[rev-vdW-DF2] Al(N(CH3)2)3* → Al(N(CH3)2)2* + N(CH3)2* on the Al-terminated (100) surface of RuAl with 11.2 F/nm² preadsorbed, surface cell area 1.61 nm² (remark: this method missed its lab check on clean surfaces' barriers; the barrier may be too high, as the path starts above the reactants' lowest state; the layer rearranges into a higher form than its reference, and a lower one may exist; the search may have missed a lower arrangement of the layer; any barrier to entering the layer is left out): ETS relative to the gas-phase reactant = -2.06 eV